Computed values

At the DFT-r2SCAN level, a Si dangling bond (backed by three Si, a centre of the Pb family) with added Cl near the interface of interface between Si2N2O and Si(001) (0.9 Å from interface 1 on the Si side) (remark: one site in one model; shallow levels aren't counted; a lower structure may be missing) shows a charge state stable for all Fermi levels in the Si band gap of 0.00 e.
At the RPBE on r2SCAN geometries level, K on Zr's site in ZrN (Fm-3m) (remark: not checked against measurements) shows a solution energy of K relative to bulk K and bulk Zr of 4.54 eV.
According to HSE06 on r2SCAN geometries, an O atom (bonded to 4 In; to 3 In without the defect; 2.67 Å from the defect) at interstitial H (charge -1; as H on metal; nearest metals In at 1.8 Å, In at 2.1 Å, In at 2.8 Å, Ga at 3.1 Å and In at 3.2 Å) in amorphous In-Ga-Zn oxide (In:Ga:Zn = 2:1:1) (remark: such values missed their lab check; a learned potential made the glass; usually not the lowest form at this charge) has a ¹⁷O quadrupole coupling C_Q (eQV_zz/h) of 1.27 MHz.
According to ωB97M-V/SMD//B3LYP-D4, the aqueous oxidation of the Ge-H bond of GeH(SiH3)2-H (a cluster model of SiGe) by H2O2 with HF (3 further explicit waters, etchant at 1 mol/L, its parts already together, one-step oxidation) (remark: this method missed its lab check) has a G(reactant complex) − G(separated reactants) at 25 °C of 25.9 kJ/mol and a G_rel of the product complex (25 °C, reference: infinitely separated reactants) of -336.5 kJ/mol.
According to ωB97M-V/SMD//B3LYP-D4, the first intermediate in the aqueous cleavage of the In-O bond of In(OH)2(H2O)-OSn(OH)3 (a cluster model of an oxide of In, Ga, Zn or Sn, such as IGZO or ITO) by oxalic acid (3 further explicit waters, etchant at 1 mol/L, a path on which the metal first binds the new group; at this point: with the bond whole and a new group other than water on the metal) has an In–O(leaving group) Wiberg bond index of 0.35.
According to r2SCAN+rVV10//rev-vdW-DF2, the reaction AlH(Cp)* → AlH* + (Cp)* on Al-terminated Ni2Al3(10-11) (remark: the same calculation in rev-vdW-DF2 missed its lab check) has an energy barrier for the surface reaction from the adsorbed initial state of 0.47 eV.
At the DFT-HSE06 level, B on Mg's site next to Li on Mg's site in MgO (Fm-3m) (charge +1, spin 1/2, about Cs symmetry, nucleus: Mg with 6 O at 2.00 to 2.20 Å, 2.2 Å from the atom with the most spin) (remark: HSE06, which gave the structure, may spread the hole too far; the isotropic part lacks core polarization) shows a ²⁵Mg HFC principal component Aii (smallest in magnitude) of 4.66 MHz, a ²⁵Mg HFC principal component Aii (middle in magnitude) of 7.13 MHz and a ²⁵Mg HFC principal component Aii (largest in magnitude) of 7.13 MHz.
At the binary-encounter-Bethe (BEB) theory on G0W0 levels//ωB97X-D3(BJ) level, gaseous CHF2CN (name: difluoroacetonitrile) (remark: not checked against measurements) shows an electron-impact ionisation rate coefficient for Maxwellian electrons at kT = 2 eV of 2.8e-17 m³/s, an electron-impact ionisation rate coefficient for Maxwellian electrons at kT = 3 eV of 4.2e-16 m³/s, an electron-impact ionisation rate coefficient for Maxwellian electrons at kT = 5 eV of 4.4e-15 m³/s and an electron-impact ionisation rate coefficient for Maxwellian electrons at kT = 10 eV of 3.3e-14 m³/s.
According to r2SCAN+rVV10, the reaction 1/2 F2(g) → F(surface) on cubic TaN(100) + 2.6 F/nm² (adsorbed on the bare surface) (surface area of 0.77 nm² per cell) (remark: not checked against measurements; the starting surface has a lower form) has a mean reaction energy between 1.3 nm⁻² and this coverage of -4.88 eV.
According to binary-encounter-Bethe (BEB) theory on Hartree-Fock orbitals with an ωB97M-V threshold, gaseous Y(NH2)(OiPr)2 (name: amidodiisopropoxoyttrium) (remark: not checked against measurements) has a peak electron-impact total ionization cross section (TICS) of 25.6 Å² and an E(σ_max) for electron-impact ionization of 80 eV.
At the r2SCAN on HSE06 geometries level, Ir on Ga's site in wurtzite GaN (P63mc) (charge -1, spin 3/2, about C3v symmetry, nucleus: N with 3 Ga at 1.90 Å and 1 Ir at 2.11 Å, 2.11 Å from the atom with the most spin) shows a quadrupolar coupling constant CQ for nitrogen-14 of 0.07 MHz and a local spin population from Voronoi analysis of 0.158 electrons.
According to r2SCAN+rVV10, the band of the Si-O stretch of OH bonded to Si (mixed with the motion of the slab's own bonds; the higher in wavenumber of 2 such; 2 modes per cell) at the reacting site after the step O-SiMe3* + HfCl4 → O-HfCl3* + SiMe3Cl (earlier: SiMe3(NMe2) binds at O-H and loses NMe2 as HNMe2) on SiO2(101) (α-cristobalite, 4.9 single silanols/nm²) (in-plane cell area of 1.6 nm²) (remark: such values missed their lab check in r2SCAN+rVV10; the product may have lower forms) has an intensity-weighted centroid of the harmonic frequencies of 984 cm⁻¹ and a harmonic wavenumber after deuteration (H → D) of 959 cm⁻¹.
At the HSE06 on r2SCAN geometries level, an In atom (bonded to 5 O; 3.20 Å from the defect) at interstitial H (charge -1; as a hydroxyl; nearest metals Ga at 2.3 Å, Ga at 2.6 Å, Zn at 2.6 Å, Ga at 2.7 Å and In at 2.9 Å) in amorphous 3:2:1 indium-gallium-zinc oxide (remark: such values missed their lab check, which had only other elements; a learned potential made the glass; it may ionize in a larger cell; metals trap two of the electrons, and in HSE06 such forms are almost never as stable as charge +1) shows a ¹¹⁵In NQCC (C_Q) of 135 MHz.
According to ωB97X-D3(BJ), the reactant complex of the gas-phase oxidative addition Ir(acetylacetonate)(CO) + PH3 → IrH(acetylacetonate)(PH2)(CO) (singlet; acac: acetylacetonate) has a length of the P–H bond that is cleaved in the reaction of 1.41 Å, a Mayer bond index of the P-H bond that the reaction cleaves of 0.94, an Ir–P distance (bond formed in the reaction) of 2.20 Å, an Ir-P MBO (bond formed on reaction) of 1.22, an Ir–H distance (bond formed in the reaction) of 3.07 Å and an Ir-H MBO (bond formed on reaction) of 0.00.
According to r2SCAN+rVV10, the reaction W-O + H2S → W-SH + H-O of one molecule with one W-O bond in WO3 in the amorphous state (single 1.94 Å bond picked for low TS energy, attacked W 5-fold coordinated by O, leaving O 2-fold coordinated by W, bond angle at that O 105°) (remark: barely checked against measurements; a learned potential made the glass; other bonds change too; its cells are open ones, with large voids; probably about 0.2 eV too low, to judge by coupled cluster on molecules; the search is unsure in glasses with a metal; the attacked bond doesn't fully break) has an activation energy Ea from the lowest-energy pre-reaction state at the bond of 0.71 eV.
According to optB86b-vdW on r2SCAN geometries, the Si_{i} defect in Hf (P6_3/mmc, no. 194) (remark: not checked against measurements) has a dissolution energy of Si, referenced to bulk Si of 0.95 eV.
At the r2SCAN + Kubo-Greenwood on PBEsol geometries level, random substitution of iridium by fluorine in Ir (Fm-3m, no. 225) (mean over directions with stationary atoms, 5.8 defects for every 100 sites of the host lattice) (remark: many defects may have changed form on relaxing) shows a residual resistivity ρ0 of 27.9 uOhm cm and a concentration-normalised residual resistivity of the defects of 4.8 μΩ cm per % of sites.
At the rev-vdW-DF2 level, the reaction Co(iPr-dad)2* → Co(CH3CH(CH3)NCHCNCH(CH3)CH3)(iPr-dad)* + H* on Si-terminated CoSi2(111) precovered with 6.1 Co per nm² (1.49 nm² cell, iPr-dad: 1,4-diisopropyl-1,4-diazabutadiene) shows a C-H bond length in the transition state (breaking bond) of 1.55 Å, a magnitude of the imaginary vibrational wavenumber at the saddle point, slab kept rigid of 734 cm⁻¹, a net atomic Bader charges summed over the adsorbate in the transition state of -0.57 e and a zero-point energy contribution to the forward activation barrier of -0.11 eV.
At the HISS level, V_O with 2 added F near the m-HfO2(001)/a-SiO2 interface (1.5 Å from interface 1, on the monoclinic HfO2 side) (remark: one site in one model; not checked against measurements) shows a binding energy of 2 F relative to free atoms (positive = bound), in charge state 0 before and after of 12.61 eV, a binding energy of 2 F relative to free atoms (positive = bound), in charge state -1 before and after of 12.39 eV, a binding energy of 2 F relative to free atoms (positive = bound), in charge state -2 before and after of 12.29 eV and a binding energy (positive if bound) relative to 2 free F atoms (Fermi level at the CBM of monoclinic HfO2) of 12.39 eV.
At the DFT-r2SCAN level, Cl on S's site next to a vacancy of Mo in 2H-MoS2 (P63/mmc) (2H polytype, at the measured lattice, charge -3) shows an average Bader charge of 2 S atoms 3.5 Å from the defect center of -0.60 e, an average Bader charge of 2 S atoms 4.0 Å from the defect center of -0.65 e and an average Bader charge of 2 Mo atoms 4.1 Å from the defect center of 1.31 e.
At the DFT-HSE06 level, F_{O}-V_{O} in ferroelectric orthorhombic HfO2 (charge 0, spin 1/2, on the O site with 3 Hf at a mean 2.10 Å and the O site with 4 Hf at a mean 2.18 Å, about C1 symmetry, nucleus: F with 3 Hf at 2.13 to 2.33 Å, part of the defect, 2.33 Å from the atom with the most spin) (remark: the electron may be partly the host's own; in a test radical the isotropic part was over 25% off the all-electron value) shows a ¹⁹F isotropic hyperfine interaction A_iso of 157 MHz and an anisotropic hf coupling A_aniso of ¹⁹F (A∥ = A_iso + 2A_aniso) of 21.1 MHz.
At the rev-vdW-DF2 level, the reaction TaF5* + H* → TaF4* + HF* on Al-terminated Al3Ta(110) precovered with 17.2 H per nm² (1.4 nm² cell) (remark: this method missed its lab check on clean surfaces' barriers; the surface itself rearranges; the barrier may be too high, as the path starts above the reactants' lowest state; the layer rearranges into a higher form than its reference, and a lower one may exist; the search may have missed a lower arrangement of the layer; may include a further rebuilding of the surface; only an estimate, as no saddle converged) shows an E_act vs. separately adsorbed reactants of 4.06 eV.
According to r2SCAN on r2SCAN+rVV10 geometries, reacted F2 (split into 2 × F (on Ti)) on chlorinated rutile TiO2(110), with 2.6 terminal Cl and 2.6 bridging Cl per nm² (coverage 0.87 per nm²) (remark: other products may be lower) has a vacuum level (VL) shift due to the adsorbate, referenced to the adsorbate-free surface of -0.10 eV.
At the ωB97M-V/SMD//B3LYP-D4 level, the third intermediate in the aqueous oxidation of the Si-Si bond of SiF3-SiF3 (a cluster model of silicon) by H2O2 (3 further explicit waters, etchant at 1 mol/L, multistep oxidation; at this point: adduct) shows a Si-Si Wiberg bond order (bond to the leaving group) of 0.80, a net atomic charge of the silicon centre from intrinsic atomic orbitals of 1.63 e, an intrinsic atomic orbital (IAO) charge of the departing silicon of 1.56 e and a Wiberg bond index of the newly formed Si–O bond of 0.68.